Calculated properties

ordered HgGe₀.₅Si₀.₅P₂ [I4̄] by HSE06 hybrid DFT -> volume 21.7 Å³ per atom
ZrFe₂Ge [Fm3̄m] by DFT (PBEsol) -> volume 13.1 Å³ per atom